First-principles data

compound; symmetry; system; functional; remark; result; expt.
TiAlN2; No. 122; -; hybrid DFT (HSE06); -; electronic DOS in a window of about ±0.4 eV centered on the Fermi energy 0.390 states/eV per atom; -
CaInN(100); No. 129; 10.9 Å film; DFT (r2SCAN); -; "average nearest-neighbour interatomic distance 2.157 angstrom; film thickness t from the outermost nuclear positions 9.642 angstrom; min. internuclear distance 2.019 angstrom"; -
La2CrO6(001); No. 15; 8.0 Å film; hybrid DFT (HSE06); -; specific surface energy 0.59 J m⁻²; -
YZr2Ga(110); No. 63; 12.5 Å film; HSE12s; -; electronic DOS in a window of about ±0.2 eV centered on the Fermi energy 0.843 states/eV per atom; -
Ni2AuIn; No. 119; -; DFT (PBEsol); -; average volume per atom 14.2 Å³/atom; -
Sc6PtTe2(10-10); No. 189; 13.4 Å film; r2SCAN+SOC; -; theoretical electronic band gap 0.00 eV; -
TaCo2NiSi5(11-20); No. 156; 7.6 Å film; DFT (PBEsol); -; electronic DOS in a window of about ±0.2 eV centered on the Fermi energy 0.498 states/eV per atom; -
Fe5Si3; P63/mcm; -; DFT (r2SCAN); -; "electronic DOS in a window of about ±0.4 eV centered on the Fermi energy 0.683 states/eV per atom; spin polarization around the Fermi energy -57.21 %; largest on-site spin moment 2.153 μ_B"; ordered moment 1.55 μB (D8_8 (Mn5Si3 type), for Fe, 0 K, 6g site)
Na2ThF6; No. 162; V_F⁰ center, 27-atom cell; DFT (PBEsol); doubtful: the cell isn't fully relaxed; "net magnetic moment of the simulation cell (spin only) 1 μ_B; largest on-site spin moment 0.129 μ_B"; -
TlMnAsI6(11-20); No. 149; 3.7 Å film; DFT (PBEsol); -; "average nearest-neighbour interatomic distance 2.700 angstrom; film thickness t from the outermost nuclear positions 3.534 angstrom; min. internuclear distance 2.617 angstrom"; -
CrPt2; No. 69; V_Pt⁰ center, 36-atom cell; DFT (r2SCAN); -; "electronic DOS in a window of about ±0.4 eV centered on the Fermi energy 0.665 states/eV per atom; spin polarization around the Fermi energy 0.77 %; net magnetic moment of the simulation cell (spin only) 0.217 μ_B; largest on-site spin moment 3.044 μ_B"; -
Ni5As2(110); No. 72; 10.3 Å film; hybrid DFT (HSE06); doubtful: it includes the strain energy of another functional's geometry; specific surface energy 1.34 J m⁻²; -
La2Cu4Ge3As; No. 99; Zn_Ge center (site 1 of 3), 1 in 9; DFT-LDA; doubtful: it includes the strain energy of another functional's geometry; ΔE_sub 0.62 eV; -
cubic trimagnesium dinitride; -; W_Mg center, 1 in 24; DFT (r2SCAN); -; "net magnetic moment of the simulation cell (spin only) 2 μ_B; largest on-site spin moment 0.821 μ_B"; -
HfTi2SiO8(010); No. 44; 9.7 Å film; N12-SX; -; theoretical minimum direct band gap 2.774 eV; -
YIrGe(110); No. 62; 5.4 Å film; DFT (PBEsol); -; work function Φ 3.68 eV; -
Ta2PdS6; No. 12; -; r2SCAN+SOC; -; electronic DOS in a window of about ±0.4 eV centered on the Fermi energy 0.105 states/eV per atom; -
ordered In0.6Ga0.4N; No. 44; Ga_In⁰ center (site 1 of 2), 30-atom cell; RS-DDH; -; "theoretical width of the largest electronic gap close to EF 1.117 eV; theoretical gap between the highest occupied and lowest unoccupied levels 1.117 eV"; -
La4YGa5; No. 123; -; PET-MAD-S 1.6 (machine-learned potential); doubtful: it relaxed to a cell whose proportions differ from the given one's by over 8%; formation energy from the elements -0.62 eV/atom; -
HfTiNbN3(11-20); No. 156; 6.2 Å film; SevenNet-0 (machine-learned potential); -; specific surface energy 2.06 J m⁻²; -
Nb8Au(110); No. 139; 20.5 Å film; HISS; -; theoretical electronic band gap 0.00 eV; -
BaCaZn; No. 107; -; DFT (PBEsol); -; formation energy from the elements -0.12 eV/atom; -
GaAlPAs(11-20); No. 156; 7.8 Å film; DFT (r2SCAN); -; specific surface energy 0.77 J m⁻²; -
Tl2MnSnCl6; R-3; (11-20) surface, 14.8 Å film; BEEF-vdW; not the ground state; electron affinity χ 3.91 eV; -
Pd6Au5In; Immm; (001) surface, 6.2 Å film; PET-OMat-S (machine-learned potential); -; specific surface energy 1.14 J m⁻²; -
YSc2In2N5; I4/mmm; (110) surface, 9.3 Å film; DFT (r2SCAN); -; specific surface energy 1.01 J m⁻²; -
rock-salt zirconium(IV) carbide; -; Ce_Zr center, 1 in 16; hybrid DFT (HSE06); -; electronic DOS in a window of about ±0.4 eV centered on the Fermi energy 0.115 states/eV per atom; -
Pt2Au(100); No. 139; 4.2 Å film; v2-sregTM; -; electronic DOS in a window of about ±0.2 eV centered on the Fermi energy 1.551 states/eV per atom; -
AgCd2AlSe4(100); No. 121; 6.0 Å film; DFT (PBEsol); -; valence band maximum below the vacuum level 5.75 eV; -
Y5SnSe4(100); No. 87; 9.2 Å film; DFT (r2SCAN); -; work function Φ 2.86 eV; -
Hg7SeTe6; No. 8; Br_Te center (site 2 of 6), 1 in 18; hybrid DFT (HSE06); -; theoretical gap between the highest occupied and lowest unoccupied levels 0.000 eV; -
Sr2CoZnO2Se2; No. 8; S_O center (next to 1 Zn), 1 in 8; r2SCAN+rVV10; -; "theoretical width of the largest electronic gap close to EF 1.225 eV; theoretical gap between the highest occupied and lowest unoccupied levels 1.225 eV"; -